DFT results

formula	space group	case	functional	remark	result
CuLiRbAs	P2_1/m	(001) plane strained biaxially by +3%, remaining dimensions unchanged	SevenNet-l3i5 (machine-learned potential)	-	energy relative to the unstrained cell 7.189 meV/atom; mean in-plane stress, positive in tension 1.378 GPa
Ge2Te5	C2/m	shear strain of +3.6% between the [100] and [010] directions	optPBE-vdW	-	energy relative to the unstrained cell 1.824 meV/atom; shear stress 0.478 GPa
Li2SiO3	Cmc21	+3.6% uniaxial strain along [010], other dimensions held	AM05	-	energy relative to the unstrained cell 4.870 meV/atom; uniaxial stress, positive in tension 4.043 GPa
rock-salt YN	-	ε_[001] = +1.5%, uniaxial	TM	-	energy relative to the unstrained cell 2.854 meV/atom; uniaxial stress, positive in tension 4.269 GPa
HfMgN2	P3m1	(11-20) plane strained biaxially by -1.5%, remaining dimensions unchanged	DFT-r2SCAN	-	energy relative to the unstrained cell 8.032 meV/atom; mean in-plane stress, positive in tension -7.163 GPa
Ta2V3W	R-3m	+2% biaxial strain in the (11-20) plane, other dimensions held	DFT-r2SCAN	-	energy relative to the unstrained cell 19.32 meV/atom; mean in-plane stress, positive in tension 9.498 GPa
WP2	Cmc2_1	shear strain of +3.6% between the [100] and [001] directions	PET-MAD-S 1.6 (machine-learned potential)	-	energy relative to the unstrained cell 8.939 meV/atom; shear stress 5.399 GPa
W10O29	P2/m	shear strain of +3.6% between the [001] and [010] directions	DFT-r2SCAN	doubtful: the cells may differ in a second way, such as a distortion that only some of them made, so their differences needn't come from the stated change	energy relative to the unstrained cell 2.643 meV/atom
In3ScO6	R-3	+3.6% shear strain between [11-20] and [0001]	DFT-r2SCAN	-	energy relative to the unstrained cell 3.592 meV/atom; shear stress 2.437 GPa
La2SiO5	C2/c	+1.5% biaxial strain in the (001) plane	PET-OMat-S (machine-learned potential)	-	energy relative to the unstrained cell 3.407 meV/atom; mean in-plane stress, positive in tension 2.248 GPa
Ni4Pt3Ge4	P3m1	ε_[0001] = +0.8%, uniaxial	MACE-MPA-0 (machine-learned potential)	-	energy relative to the unstrained cell 0.213 meV/atom; uniaxial stress, positive in tension 0.575 GPa
Mg2CdZnO4	Pm	-0.8% uniaxial strain along [100]	MACE-MPA-0+D3(BJ) (machine-learned potential)	-	energy relative to the unstrained cell 0.268 meV/atom; uniaxial stress, positive in tension -0.817 GPa
GaCd2AgSe4	Cm	biaxial ε∥ = -1%, (010) plane	BLYP	-	energy relative to the unstrained cell 1.114 meV/atom; mean in-plane stress, positive in tension -0.590 GPa
TiUCsTe5	Pmma	biaxial ε∥ = +0.8%, (001) plane	DFT-r2SCAN	doubtful	energy relative to the unstrained cell 0.674 meV/atom
NbAs	I4_1md	shear strain of +1.5% between the [100] and [001] directions	DFT-HSE06	-	energy relative to the unstrained cell 0.834 meV/atom; shear stress 1.192 GPa
Al3GaSc3N7	R3m	uniaxial ε_[1-100] = +2%, ε⊥ = 0	PET-MAD-S 1.6 (machine-learned potential)	-	energy relative to the unstrained cell 5.611 meV/atom; uniaxial stress, positive in tension 9.046 GPa